First-principles data

With r2SCAN+rVV10, we obtain for the (101) surface of Ti2Rh4Ni2B [I4/mmm] (17.7 Å film) a surface energy of 2.72 J/m².
Calculations on AgSn5Sb4 (100) [#139] (6.0 Å slab) with HISS (remark: doubtful: it includes the strain energy of another functional's geometry) yield a surface energy of 0.19 J/m².
With HSE06, we obtain for Ti5RhSb2 (101) [#140] (9.2 Å slab) (remark: doubtful: it includes the strain energy of another functional's geometry) a surface energy of 1.62 J/m².
With PET-OMat-S (machine-learned potential), we obtain for the (110) surface of Rh4PtGa5 [P4/mmm] (8.3 Å film) a surface energy of 1.10 J/m².
Calculations on TaIrSi (110) [#62] (9.7 Å slab) with r²SCAN yield a surface energy of 2.91 J/m².
Calculations on Ta4Mo (0001) [#166] (4.7 Å slab) with PBEsol yield a surface energy of 3.39 J/m².
Calculations on Au2Pd3Sn2 (001) [#12] (13.0 Å slab) with PBEsol yield a surface energy of 1.01 J/m².
With PBEsol, we obtain for D019 Ni3Sn (10-10) (4.5 Å slab) a surface energy of 1.57 J/m².
Calculations on the (101) surface of NiAlNO [P4/nmm] (9.4 Å film) with PET-OMAD-S (machine-learned potential) yield a surface energy of 0.79 J/m².
With r²SCAN, we obtain for La5CoAu2 (010) [#55] (12.4 Å slab) a surface energy of 0.81 J/m².
With PBEsol, we obtain for the (010) surface of Ca3Cu2O5 [Immm] (3.8 Å film) a surface energy of 1.22 J/m².
With r²SCAN, we obtain for Ir3Ni (110) [#123] (3.8 Å slab) a surface energy of 3.05 J/m².
With WC, we obtain for Zr3Ga7 (100) [#12] (15.0 Å slab) (remark: doubtful: it includes the strain energy of another functional's geometry) a surface energy of 1.55 J/m².
Calculations on the (100) surface of Fe3Ni2 [Pmna] (6.0 Å film) with PBEsol yield a surface energy of 2.51 J/m².
With r²SCAN, we obtain for Cu5Al4 (110) [#139] (22.2 Å slab) a surface energy of 1.49 J/m².
With PET-OMAD-S (machine-learned potential), we obtain for the (101) surface of MgHf2Ir3 [P4/mmm] (6.0 Å film) a surface energy of 2.44 J/m².
With HSE06, we obtain for KTiPSe5 (110) [#12] (13.5 Å slab) a surface energy of 0.28 J/m².
With HSE06, we obtain for GaAl2As3 (110) [#36] (12.0 Å slab) a surface energy of 0.66 J/m².
With HISS, we obtain for Mn4Fe2PtNi3 (110) [#99] (6.0 Å slab) (remark: doubtful: it includes the strain energy of another functional's geometry) a surface energy of 1.44 J/m².
With PBEsol, we obtain for Pt3SeTe5 (10-10) [#157] (6.0 Å slab) a surface energy of 0.88 J/m².
Calculations on Ca2Cu2Ga (100) [#15] (13.7 Å slab) with r2SCAN+D3(BJ) yield a surface energy of 0.97 J/m².
Calculations on Cd2Zn3S3Se2 (11-20) [#160] (8.0 Å slab) with Stillinger-Weber (force field) yield a surface energy of 0.92 J/m².
With LDA, we obtain for the (001) surface of KLiCu2Cl4 [I222] (8.0 Å film) a surface energy of 0.20 J/m².
Calculations on the (11-20) surface of V2CSn MAX phase [P63/mmc] (6.2 Å film) with PET-MAD-S 1.6 (machine-learned potential) yield a surface energy of 2.21 J/m².